{"formula": "GaN (gallium mononitride)", "sg": "#186", "case": "wurtzite, uniaxial compression along [0001], all other stress components relaxed", "xc": "RPBE", "remark": "not checked against measurements", "ideal compressive strength (first maximum of the true stress) [GPa]": 30.3, "compressive strain (L0 − L)/L0 at the stress peak [%]": 13.3}
{"formula": "GaAs (gallium monoarsenide)", "sg": "#216", "case": "under uniaxial compression along [100], all other stress components relaxed", "xc": "HSE06 on r2SCAN geometries", "remark": "not checked against measurements", "ideal compressive strength (estimated at the r2SCAN peak strain) [GPa]": 9.77}
{"formula": "Ge (germanium)", "sg": "#227", "case": "under uniaxial compression along [100], all other stress components relaxed", "xc": "r2SCAN", "remark": "not checked against measurements", "ideal compressive strength (first maximum of the true stress) [GPa]": 10.0, "compressive strain (L0 − L)/L0 at the stress peak [%]": 18, "normalised ideal strength σid/E": 0.099}
{"formula": "TaN (tantalum(III) nitride)", "sg": "#187", "case": "WC-type crystal, [2-1-10] compressive loading, cell otherwise free to relax", "xc": "PBEsol", "remark": "not checked against measurements; in r2SCAN an instability sets in before the peak", "ideal compressive strength (first maximum of the true stress) [GPa]": 281.0, "compressive strain (L0 − L)/L0 at the stress peak [%]": 22.7}
{"formula": "SiO2", "sg": "P3121", "case": "α-quartz structure, in compression along [0001], other stresses relaxed", "xc": "HSE06 on r2SCAN geometries", "remark": "not checked against measurements; in r2SCAN an instability sets in before the peak", "ideal compressive strength (estimated at the r2SCAN peak strain) [GPa]": 15.9}
{"formula": "C (carbon)", "sg": "#227", "case": "under uniaxial compression along [110], all other stress components relaxed", "xc": "HSE06 on r2SCAN geometries", "remark": "not checked against measurements", "ideal compressive strength (estimated at the r2SCAN peak strain) [GPa]": 537.3}
{"formula": "LiTaO3 (lithium metatantalate)", "sg": "#161", "case": "LiNbO3-type crystal, [10-10] compressive loading, cell otherwise free to relax", "xc": "HSE06 on r2SCAN geometries", "remark": "not checked against measurements; in r2SCAN an instability sets in before the peak", "ideal compressive strength (estimated at the r2SCAN peak strain) [GPa]": 56.5}